DFT-r2SCAN gives tetragonal IrMgPtSc (P4mm) a main component V_zz of the EFG tensor at Pt of -18.4 ×10²¹ V/m² and an EFG asymmetry parameter η at the Pt site of 0.00.
DFT-r2SCAN predicts that the neutral point defect V_Ru in double perovskite O₆RuSr₂Y (Ru-rich) has a ΔE_f without atomic relaxation of 12.67 eV.
DFT-r2SCAN predicts that tetragonal Ca₂Ga₇Pt (P4̄m2) has a main component V_zz of the EFG tensor at Pt of -12.2 ×10²¹ V/m² and an EFG asymmetry parameter η at the Pt site of 0.00.
DFT-r2SCAN gives 197Au Mössbauer spectroscopy of monoclinic Au₂Ge₂PtSn₂ (C2/m) a gold quadrupole splitting Δ of 0.88 mm/s, a main component V_zz of the EFG tensor at Au of 8.23 ×10²¹ V/m² and an EFG asymmetry parameter η at the Au site of 0.13.
r2SCAN with HSE06 band edges gives the point defect Ni_Sb in cubic AgF₆Sb (Ia3̄) (in the growth that favours it most) (remark: further charges may be stable) a defect formation energy at mid-gap of -0.32 eV.
DFT-r2SCAN predicts that orthorhombic CrV (Imma) has a universal elastic anisotropy index of 1.1.
DFT-r2SCAN predicts that tetragonal C₂CuNa (P4/mmm) (at 300 K) has a median MFP of heat-carrying phonons of 23 nm and a median phonon scattering time for heat-carrying modes of 1.8 ps.
HSE06 with spin–orbit coupling predicts that holes in tetragonal Ag₂CdO₄ (I4₁/a) (remark: The holes are so heavy that they may hop rather than move in bands, which the calculation assumes) has a Seebeck coefficient S at T = 900 K and doping concentration 1e+18 cm⁻³ of 900 μV/K, a Seebeck coefficient S at T = 900 K and doping concentration 1e+19 cm⁻³ of 702 μV/K, a Seebeck coefficient S at T = 900 K and doping concentration 1e+20 cm⁻³ of 504 μV/K and a Seebeck coefficient S at T = 900 K and doping concentration 1e+21 cm⁻³ of 306 μV/K.
HSE06 with spin–orbit coupling predicts that perovskite CaS₃Zr has an intrinsic conductivity per unit relaxation time (σ/τ) at T = 900 K of 3.1e-05 ×10¹⁸ per Ω m s.
r2SCAN+rVV10 predicts that Ia3̄d Y₃Al₅O₁₂(110) covered by Ia3̄ Mg₃P₂(110) has an ideal work of separation (W_sep) of 1.86 J/m2 and a dipole-induced potential shift at the interface of 1.51 eV.
DFT-HSE06 predicts that C on N's site in amorphous Si2N2O (mean over sites) (remark: this method failed its lab check in oxides; a learned potential made the glass) has an effective correlation energy U for charge state +1 of 1.34 eV and an effective correlation energy U for charge state 0 of 1.35 eV.
DFT-r2SCAN predicts that tetragonal BIrMgPd₂ (P4/mmm) has a modulus of the iridium nuclear quadrupole coupling e²Qq/h of 449 MHz, a frequency of the uppermost Ir NQR line of 224 MHz, a main component V_zz of the EFG tensor at Pd of 2.88 ×10²¹ V/m², an EFG asymmetry parameter η at the Pd site of 0.26, a modulus of the palladium nuclear quadrupole coupling e²Qq/h of 45.9 MHz and a frequency of the uppermost Pd NQR line of 13.6 MHz.
HSE06 with spin–orbit coupling predicts that holes in Ca2(Se2O5)(SeO3) (P-1) (remark: The holes are so heavy that they may hop rather than move in bands, which the calculation assumes) has a highest power factor normalised by the relaxation time at 600 K of 11 ×10¹⁰ W/(m K² s).
revTPSS gives cubic HoNiSb (F4̄3m) an E_form of -0.92 eV/atom.
DFT-r2SCAN gives hexagonal AuC₂GaHf₄ (P6̄m2) a main component V_zz of the EFG tensor at Au of -41.0 ×10²¹ V/m², an EFG asymmetry parameter η at the Au site of 0.00, a modulus of the gold nuclear quadrupole coupling e²Qq/h of 542 MHz and a frequency of the uppermost Au NQR line of 271 MHz.
DFT-r2SCAN predicts that 197Au Mössbauer spectroscopy of hexagonal Au₃MnZn₅ (P6₃/mcm) has a gold quadrupole splitting Δ of -1.54 mm/s.